β-Si3N4 (space group P63/m), Zn on Si's site by DD-RSH-CAM (remark: this charge state isn't settled) → distance from the Zn atom to its nearest neighbour, N (charge -1) 1.91 Å, displacement of the Zn atom from the lattice site (charge -1) 0.11 Å, distance from the Zn atom to its nearest neighbour, N (charge -2) 1.94 Å, displacement of the Zn atom from the lattice site (charge -2) 0.06 Å, distance from the Zn atom to its nearest neighbour, N (charge -4) 1.93 Å, displacement of the Zn atom from the lattice site (charge -4) 0.06 Å
GaN, Zn in an interstitial position (Zn(i)) by DD-RSH-CAM (remark: this charge state isn't settled) → distance from the Zn atom to its nearest neighbour, N (charge +2) 1.99 Å